First-principles data

vacancy-compensated Zr-doped zinc-blende Al0.75Sc0.25N (Zr on 12.5% and vacancies on 4.17% of cation sites), zero pressure, one Al28Sc12Zr6N48 SQS; r2SCAN+rVV10 (remark: not checked against measurements); lattice constant a: 4.584 Å
In-substituted wurtzite AlN (25% of all cation sites) with substitution limited to every second c-plane cation layer, supercell of Al36In12N48, σij = 0 for all components; LDA (remark: not checked against measurements); lattice constant a: 3.185 Å; lattice constant c: 5.161 Å
wurtzite AlN with In on 8.33% of the cation sites, with the dopants confined to every second basal plane, stress-free, Al44In4N48 cell; HSE06 (remark: not checked against measurements); lattice constant a: 3.139 Å; lattice constant c: 5.034 Å
perovskite SrHfO3 with 4 Ca for Sr in 8 formula units, one quasi-random cell, stress-free, space group Pm, pseudocubic axes a ≤ b ≤ c; PBEsol (remark: not checked against measurements); lattice constant a: 4.020 Å; lattice constant b: 4.024 Å; lattice constant c: 4.033 Å; volume per formula unit: 65.23 Å³